LaCu2PuO2Se2 (P4mm) by r²SCAN => cohesive energy of the solid 5.31 eV atom⁻¹, ρ 8.23 g/cm^3
Ge1 O6 Si2 (#15) by r²SCAN => polaron mass for holes 13 mₑ